Computed values

Compound  Case  Theory  Remark  Result
bare, unpassivated (110) GaAs  surface Ga atom (bonded to 3 As, and to N of the adsorbate; 0.3 Å below the adsorbate-free surface's top heavy atom; one of 2 alike) beside intact adsorbed Hf(NMe2)4, at a coverage of 0.74/nm²  r2SCAN ΔSCF on r2SCAN+rVV10 geometries  its lab check passed, but had no case like this  core-level Ga 2p3/2 binding-energy shift (relative to the substrate's own line) 0.01 eV; initial-state part of the Ga 2p3/2 shift (relative to the substrate's own line) -0.24 eV; final-state (screening) part of the Ga 2p3/2 shift (relative to the substrate's own line) 0.25 eV
(-111)-oriented monoclinic ZrO₂ after surface hydroxylation (4.5 × 10¹⁴ OH/cm² in bridging sites)  Ga atom (bonded to 3 C, and to O of the surface) of intact adsorbed GaEt3, at a coverage of 0.75/nm²  HSE06 ΔSCF on r2SCAN+rVV10 geometries  not checked against measurements; a bond of the surface opens  core-level Ga 2p3/2 binding-energy shift (relative to Ga bonded to 3 C in gaseous GaEt3) -2.16 eV
hydroxylated β-Ga₂O₃(010) (5.8 terminal OH/nm², 5.8 bridging OH/nm²)  surface Ga atom (bonded to 5 O, and to O of the adsorbate; 1.8 Å below the adsorbate-free surface's top heavy atom) beside the adsorbed product of the step O-GaMe2* + N2O → O-GaMe(OMe)* + N2 (earlier: GaMe3 binds at O-H and loses Me as CH4), at a coverage of 0.73/nm²  HSE06 ΔSCF on r2SCAN+rVV10 geometries  its lab check passed, but had no case like this; the product may have lower forms  core-level Ga 2p3/2 binding-energy shift (relative to the substrate's own line) -0.15 eV
bare Co(0001)  Ga atom (bonded to 3 C, and to 3 Co of the surface) of intact adsorbed GaMe3, coverage 1.19 per nm²  r2SCAN ΔSCF on r2SCAN+rVV10 geometries  not checked against measurements; at best metastable, as a reacted form is lower  core-level Ga 2p3/2 binding-energy shift (relative to Ga bonded to 3 C in gaseous GaMe3, after adding the adsorbate-free surface's work function) -2.44 eV; initial-state part of the Ga 2p3/2 shift (relative to Ga bonded to 3 C in gaseous GaMe3, after adding the adsorbate-free surface's work function) 0.55 eV; final-state (screening) part of the Ga 2p3/2 shift (relative to Ga bonded to 3 C in gaseous GaMe3, after adding the adsorbate-free surface's work function) -2.99 eV
bare, unpassivated (10-10) GaN  surface Ga atom (bonded to 3 N, and to C of the adsorbate; 0.2 Å above the adsorbate-free surface's top heavy atom) beside reacted AlMe2Cl (split into CH3AlCl (on Ga and N) and CH3 (on Ga)), at a coverage of 1.01/nm²  HSE06 ΔSCF on r2SCAN+rVV10 geometries  its lab check passed, but had no case like this; other products may be lower  core-level Ga 2p3/2 binding-energy shift (relative to the substrate's own line) 0.03 eV
bare Cu2O(111)  Ga atom (in C2H6Ga; bonded to 2 C, and to 2 O of the surface) of reacted GaMe3 (split into C2H6Ga (on O) and CH3O (with O from the slab, with no bond to the surface)), coverage 0.81 per nm²  r2SCAN ΔSCF on r2SCAN+rVV10 geometries  not checked against measurements; another termination may be more stable; the surface is metastable, as it has a lower form; includes a rearrangement of the slab; other products may be lower  core-level Ga 2p3/2 binding-energy shift (relative to Ga bonded to 3 C in gaseous GaMe3) -1.18 eV; initial-state part of the Ga 2p3/2 shift (relative to Ga bonded to 3 C in gaseous GaMe3) 0.27 eV; final-state (screening) part of the Ga 2p3/2 shift (relative to Ga bonded to 3 C in gaseous GaMe3) -1.45 eV
gaseous gallium trifluoride (GaF3)  Ga atom (bonded to 3 F), molecule in vacuo  all-electron r2SCAN ΔSCF on r2SCAN+rVV10 geometries  its lab check passed, but lacked some of these elements  core-level Ga 2p3/2 binding-energy shift (relative to Ga bonded to 3 C in gaseous GaMe3) 3.94 eV